DFT results

At the r2SCAN on HSE06 geometries level, the In_Ga–V_N center in gallium(III) nitride (charge +2, spin 1/2, about Cs symmetry, nucleus: Ga with 3 N at 1.88 Å, 3.38 Å from the atom with the most spin) shows a CQ(⁶⁹Ga) of 94.6 MHz and a net unpaired spin inside the atomic Voronoi polyhedron of 0.076 electrons.